Calculated properties

Task: estimate the RPBE ΔSCF on r²SCAN+rVV10 geometries result for a Ti atom (bonded to 4 Cl, and to N of the surface) of intact adsorbed TiCl4 on pristine TiN(100) (coverage 0.86 × 10¹⁴ cm⁻²) (remark: not checked against measurements; less sure for a transition metal in a compound).
Answer: core-level Ti 2p3/2 binding-energy shift (relative to Ti bonded to 4 Cl in gaseous TiCl4, after adding the adsorbate-free surface's work function) -7.14 eV